First-principles data

A (1 1 2) slab of tetragonal AlIr4Co3 (P4/mmm) was studied in r2SCAN (remark: on (112), O next to Al and Ir, H to Co and Ir), where its energy of H2O's fragments side by side in r2SCAN equals -0.74 eV.

Within r2SCAN, a (3 0 -2) slab of monoclinic Th3As5S (P2_1/c) (remark: on (30−2), O next to Th, H to As) is found to have an energy of H2O's fragments side by side in r2SCAN of -1.88 eV.

A (0 1 0) slab of orthorhombic Ti4ScN5 (Immm) was studied in r2SCAN (remark: on (010), O next to Sc, H to N), where its energy of H2O's fragments side by side in r2SCAN equals -0.81 eV.

Within r2SCAN, a (1 1 2) slab of tetragonal SnAuPt4CoCa (P4/mmm) (remark: on (112), O next to Au and Ca, H to Pt) is found to have an energy of H2O's fragments side by side in r2SCAN of -0.53 eV.

Within r2SCAN, a (0 1 0) slab of monoclinic Ir2NiCo3 (Pm) (remark: on the Co2Ir side of (010), O next to Co and Ir, H to Ir) is found to have an energy of H2O's fragments side by side in r2SCAN of -0.97 eV.

A (0 0 1) slab of orthorhombic AgTi2C (Pmmn) was studied in r2SCAN (remark: on (001), next to Ag and Ti), where its energy of H2O's fragments side by side in r2SCAN equals -2.08 eV.

A (0 1 0) slab of orthorhombic Ga8Ge (Fmmm) was studied in r2SCAN (remark: on (010), next to Ga), where its energy of H2O's fragments side by side in r2SCAN equals 0.29 eV.

Within r2SCAN, the (001) surface of TaNbAu (P4/nmm) (remark: on (001), O next to Nb, H to Au and Nb) is found to have an energy of H2O's fragments side by side in r2SCAN of -0.48 eV.

A (0 1 0) slab of orthorhombic FeMn3Ge2 (Ibam) was studied in r2SCAN (remark: on (010), next to Mn), where its energy of H2O's fragments side by side in r2SCAN equals 0.14 eV.

Within r2SCAN, the (110) surface of V5S8 (C2/m) (remark: on (110), O next to V, H to S) is found to have an energy of H2O's fragments side by side in r2SCAN of -0.22 eV.

The (131) surface of Ir3Si (Cmcm) was studied in r2SCAN (remark: on (131), O next to Si, H to Ir), where its energy of H2O's fragments side by side in r2SCAN equals -1.80 eV.

Within r2SCAN, a (1 1 0) slab of cubic Ga4Mn (Im-3m) (remark: on (110), O next to Ga, H to Mn) is found to have an energy of H2O's fragments side by side in r2SCAN of -0.87 eV.